Calculated properties

ReF6 + AlCl3 → ReClF5 + AlCl2F (gas-phase ligand exchange) | ωB97X-D3(BJ) | Re-F distance (reacting bond in the first reactant) 1.82 Å | Re-F Mayer bond order (reacting bond in the first reactant) 1.07 | Hirshfeld charge on the Re in the first reactant 0.92 e | Al-Cl distance (reacting bond in the second reactant) 2.07 Å | Al-Cl Mayer bond order (reacting bond in the second reactant) 1.27 | Hirshfeld charge on the Al in the second reactant 0.54 e
ReF6 + AlH(CH3)2 → ReHF5 + Al(CH3)2F TS (ligand exchange, gas phase), S = 1/2 pathway, step 1/2 | ωB97X-D3(BJ) | Re-F distance (bond that the reaction breaks) 1.92 Å | Re-F Mayer bond order (bond that the reaction breaks) 0.71 | Al-H distance (bond that the reaction breaks) 1.62 Å | Al-H Mayer bond order (bond that the reaction breaks) 0.79 | Re-H distance (bond that the reaction forms) 2.71 Å | Re-H Mayer bond order (bond that the reaction forms) 0.16
saddle point for the gas-phase ReF6 + HCOOH → Re(HCOO)F5 + HF protonolysis reaction, on the doublet surface | ωB97X-D3(BJ) | Re-F distance (breaking bond) 2.57 Å | Re-F Mayer bond order (breaking bond) 0.21 | H-O distance (breaking bond) 1.56 Å | H-O Mayer bond order (breaking bond) 0.14 | Re-O distance (forming bond) 1.95 Å | Re-O Mayer bond order (forming bond) 0.93